Calculated properties

Crystal	Space group	Method	Result
ZrMo$_{5}$C$_{6}$	P4/mmm	PET-MAD-S 1.6 (machine-learned potential)	K$_{0}$ 291 GPa
InGa2Al2As5	I-4m2	HSE06	calculated minimum direct energy gap 1.435 eV